Simulation summary

| Compound | Symmetry | System | Functional | Volume [Å³/atom] |
|---|---|---|---|---|
| CsRbCd2F6 | Fm-3m | uniaxial strain ∥ [111]: +1% | PET-OMat-S (machine-learned potential) | 18.7 |